Computed values

Crystal	Symmetry	Functional	Remark	Result
orthorhombic W2IrRh5	Amm2, #38	r2SCAN	-	density of states within about 0.4 eV of the Fermi level 0.669 states/eV per atom; highest zone-centre vibration of the computed cell 247.2 cm⁻¹; energy of mixing from WIr3 and WRh3 in the P63/mmc structure -6.515 meV/atom
orthorhombic FeCo2In2Ga2	Fmmm, #69	PBEsol+SOC	doubtful: the run may have ended in a false, metastable or unconverged electronic or spin state	density of states within about 0.4 eV of the Fermi level 0.838 states/eV per atom; largest spin moment on one atom 1.214 μB; largest orbital moment on one atom, in size 0.025 μB